Calculated properties

tetragonal Zr<sub>2</sub>Be<sub>2</sub>In intermetallic (P4/mbm, No. 127), (100) surface plane by DFT (r2SCAN) → E<sub>vac</sub> − E<sub>F</sub> 3.45 eV
orthorhombic Sc<sub>5</sub>Co<sub>2</sub>In<sub>4</sub> intermetallic (Pbam, No. 55) by DFT (r2SCAN) → calculated density 6.13 g/cm3, energy above the convex hull of competing phases 2 meV atom⁻¹, cohesive energy 4.05 eV/atom, density of states at the Fermi level 0.48 per eV per atom
tetragonal barium lanthanum zinc oxide BaLa<sub>2</sub>ZnO<sub>5</sub> (I4/mcm, No. 140), (213) surface plane by r2SCAN+rVV10 → surface energy 1.25 J m⁻²
monoclinic niobium chromium carbide Nb<sub>2</sub>Cr<sub>2</sub>C<sub>3</sub> (C2/m, No. 12), (001) surface plane, treated as non-magnetic by DFT-PBEsol → E<sub>vac</sub> − E<sub>F</sub> 4.39 eV
InAlBi2 (I-42d) by DFT-PBEsol → volume 34.8 Å³ per atom
Tl2Ba3O6 (I4/mmm) by DFT (r2SCAN) → K<sub>0</sub> 86 GPa
orthorhombic La<sub>3</sub>Si<sub>2</sub>O (Cmmm, No. 65) by r2SCAN+rVV10 → formation energy -1.46 eV/atom
rhombohedral Y<sub>4</sub>N<sub>3</sub>S (R-3m, No. 166) by DFT (r2SCAN) → formation energy -2.04 eV/atom
monoclinic lithium barium tantalum nitride Li<sub>3</sub>Ba<sub>2</sub>TaN<sub>4</sub> (C2/c, No. 15) by r2SCAN+rVV10 → formation energy -1.07 eV/atom
rhombohedral yttrium oxide Y<sub>6</sub>O (R-3, No. 148) by DFT (r2SCAN) → calculated density 4.67 g/cm3, cohesive energy 4.80 eV/atom, density of states at the Fermi level 0.612 per eV per atom
tetragonal silver indium tin selenide AgInSnSe<sub>4</sub> (I-4, No. 82) by HSE06+D3 → magnetic moment 0.00 μB/atom
orthorhombic Y<sub>7</sub>SbS<sub>5</sub> (Cmcm, No. 63) by DFT-PBEsol → K<sub>0</sub> 92 GPa
cubic Ti<sub>4</sub>FeNi intermetallic (F-43m, No. 216) by DFT (r2SCAN) → magnetic moment 0.03 μB/atom
tetragonal Ca<sub>4</sub>Sb<sub>2</sub>Te (I-42d, No. 122) by derived from HSE06, and from the study of doping limits (r2SCAN+rVV10, against HSE06's band edges) → width of the Fermi-level window between the doping limits 1.01 eV
tetragonal lanthanum iron silicide LaFe<sub>2</sub>Si<sub>2</sub> (I4/mmm, No. 139), (105) surface plane by DFT (r2SCAN) → surface energy 1.42 J m⁻²
orthorhombic lanthanum scandium selenide LaScSe<sub>3</sub> (Pnma, No. 62), (101) surface plane by DFT (r2SCAN) → surface energy 0.43 J m⁻²
cubic indium titanium oxide In<sub>2</sub>Ti<sub>2</sub>O<sub>7</sub> (Fd-3m, No. 227) by DFT (r2SCAN) → volume 11.2 Å³ per atom
HfNbC (Pmn21) by DFT (r2SCAN) → elongation ratio of the Wulff shape 1.08, flatness of the equilibrium crystal habit 1.063, Wulff area fraction of the main facet family 29 %, ⟨γ⟩_Wulff 2.61 J m⁻², formation energy at a particle size of 5 nm -0.320 eV/atom, Wulff shape sphericity Ψ 0.95
cubic MnNi<sub>7</sub> intermetallic (Fm-3m, No. 225), (111) surface plane by DFT (r2SCAN) → r2SCAN E<sub>ad</sub>(H<sub>2</sub>O) -0.62 eV, r2SCAN E<sub>ad</sub>(NH<sub>3</sub>) -0.95 eV, r2SCAN adsorption energy difference (H<sub>2</sub>O minus NH<sub>3</sub>) 0.335 eV
CoMo3Sb4O4F36 (P1) by r2SCAN+U+rVV10 → calculated density 3.92 g/cm3, energy above the convex hull of competing phases 101 meV atom⁻¹
rhombohedral CsSbO<sub>3</sub> (R-3, No. 148) by r2SCAN+rVV10 → magnetic moment 0.00 μB/atom
MnAl6 (Cmcm) by DFT (r2SCAN) → magnetic moment 0.00 μB/atom
orthorhombic scandium indium sulfide ScInS<sub>3</sub> (Cmc2<sub>1</sub>, No. 36), gap: HSE06, wavelength: 589, thickness: 500 by r2SCAN with independent particles and HSE06's gap, at long wavelengths → index of refraction n(λ → ∞) at the independent-particle level 2.42, independent-particle birefringence Δn in the long-wavelength limit 0.206
Bi5CoFe4O15 (R3c) by DFT (r2SCAN) → formation energy -1.42 eV/atom